Computed values

## unsupported 6-cation-layer HfO2 (100) slab cleaved from the monoclinic P21/c phase, 2 F in place of one O, substitution density 2 per 27 Å² on each surface
r2SCAN+rVV10 results
remark: not checked against measurements; the k-mesh can miss a band edge
two-surface average ionization energy (IE): 7.23 eV
E_vac − E_CBM averaged over both faces: 2.76 eV
theoretical band gap (counting any surface states): 4.47 eV

## a free-standing (110) film of 8 cation layers cut from polar orthorhombic (Pca21) ZrO2, polar axis c, with 1 HCl taken up on each face per 37 Å² cell
r2SCAN+rVV10 results
remark: not checked against measurements; sensitive to the arrangement of H; the k-mesh can miss a band edge
two-surface average ionization energy (IE): 7.96 eV
E_vac − E_CBM averaged over both faces: 3.59 eV
theoretical band gap (counting any surface states): 4.37 eV

## unsupported 6-cation-layer Hf0.5Zr0.5O2 (100) slab cleaved from the monoclinic P21/c phase, cations ordered in alternating Hf and Zr planes, 2 NH3 per surface, in-plane cell area 27 Å²
r2SCAN+rVV10 results
remark: not checked against measurements; sensitive to the arrangement of H; the k-mesh can miss a band edge
two-surface average ionization energy (IE): 4.51 eV

## unsupported 6-cation-layer HfO2 (-111) slab cleaved from the monoclinic P21/c phase, bare, doped with 1 Si for Hf per 44 Å² cell, dopants in the second cation layer
r2SCAN+rVV10 results
remark: not checked against measurements; the k-mesh can miss a band edge
ionisation potential of the dopant-side surface: 6.75 eV
ionization energy at the surface far from the dopants: 6.85 eV
surface electron affinity on the side of the slab closer to the dopants: 2.51 eV
electron affinity (E_vac − E_C), far face: 2.60 eV
theoretical band gap (counting any surface states): 4.25 eV

## free-standing slab model of the anatase (I41/amd) TiO2 (112) surface containing 6 cation layers, 1 × (O → NH) per face per cell, cell area 29 Å²
HSE06 on r2SCAN+rVV10 geometries results
remark: not checked against measurements; sensitive to the arrangement of H; the k-mesh can miss a band edge
two-surface average ionization energy (IE): 7.19 eV
E_vac − E_CBM averaged over both faces: 4.08 eV
theoretical band gap (counting any surface states): 3.11 eV

## a free-standing (100) film of 6 cation layers cut from θ (C2/m) Al2O3, indexed on a 11.8 × 2.9 × 5.6 Å cell, at -2% biaxial strain, bare
HSE06 on r2SCAN+rVV10 geometries results
remark: this method missed its lab check; the k-mesh can miss a band edge
bulk-referenced ionization potential (average of the two surfaces): 7.93 eV

## free-standing (110)-cut slab of CaF₂-type CeO2 (Fm-3m) containing 8 cation planes, 1 H2O adsorbed on each surface per 42 Å² cell
r2SCAN+rVV10 results
remark: the same calculation in HSE06 missed its lab check; sensitive to the arrangement of H; the k-mesh can miss a band edge
ionization energy (IE) from the bulk VBM to the higher of the two faces' vacuum levels: 6.40 eV
bulk-referenced ionization potential on the side with the lower vacuum level: 6.35 eV

## unsupported 6-cation-layer HfO2 (-111) slab cleaved from the monoclinic P21/c phase, aluminum doping in the innermost layers, 2 Al in place of Hf plus 1 O vacancy per 44 Å², bare surfaces
one-shot HSE06 on r2SCAN+rVV10 orbitals and geometries results
remark: not checked against measurements; the k-mesh can miss a band edge
ionisation energy I measured to the upper of the slab's two vacuum levels: 7.62 eV
IP (surface with the lower vacuum level): 7.56 eV
higher-vacuum-level-side electron affinity: 2.26 eV
χ (surface with lower E_vac): 2.20 eV
theoretical band gap (counting any surface states): 5.36 eV

## unsupported 6-cation-layer HfO2 (-111) slab cleaved from the monoclinic P21/c phase, dysprosium doping in the innermost layers, 2 Dy in place of Hf plus 1 O vacancy per 44 Å², bare surfaces
one-shot HSE06 on r2SCAN+rVV10 orbitals and geometries results
remark: not checked against measurements; the k-mesh can miss a band edge; 4f levels left out
ionisation energy I measured to the upper of the slab's two vacuum levels: 7.61 eV
IP (surface with the lower vacuum level): 7.09 eV
higher-vacuum-level-side electron affinity: 2.97 eV
χ (surface with lower E_vac): 2.46 eV
theoretical band gap (counting any surface states): 4.64 eV

## free-standing (01-11) film of 2 cation layers cut from hexagonal (P-3m1) La2O3, hkl relative to a 3.9 Å × 3.9 Å × 6.1 Å cell, unpassivated
r2SCAN+rVV10 results
remark: not checked against measurements; the k-mesh can miss a band edge
two-surface average ionization energy (IE): 4.99 eV
E_vac − E_CBM averaged over both faces: 1.35 eV
theoretical band gap (counting any surface states): 3.64 eV

## a free-standing (110) film of 16 cation layers cut from rock salt (Fm-3m) ZnO, bare
one-shot HSE06 on r2SCAN+rVV10 orbitals and geometries results
remark: not checked against measurements; the k-mesh can miss a band edge
two-surface average ionization energy (IE): 6.29 eV
E_vac − E_CBM averaged over both faces: 4.41 eV
theoretical band gap (counting any surface states): 1.87 eV

## isolated GeO2(100) slab of 4 cation planes built from the α-PbO2-like Pbcn phase, hkl relative to a 4.3 Å × 5.3 Å × 4.8 Å cell, unpassivated
one-shot HSE06 on r2SCAN+rVV10 orbitals and geometries results
remark: this method missed its lab check; the k-mesh can miss a band edge
bulk-referenced ionization potential (average of the two surfaces): 10.07 eV

## free-standing (100) film of 2 cation layers cut from body-centred tetragonal (P42/mnm) AlN, hkl relative to a 5.3 Å × 5.3 Å × 3.1 Å cell, unpassivated
one-shot HSE06 on r2SCAN+rVV10 orbitals and geometries results
remark: not checked against measurements; the film left that phase as it relaxed, and what it became depends on the search; the k-mesh can miss a band edge
two-surface average ionization energy (IE): 6.51 eV
E_vac − E_CBM averaged over both faces: 1.40 eV
theoretical band gap (counting any surface states): 5.11 eV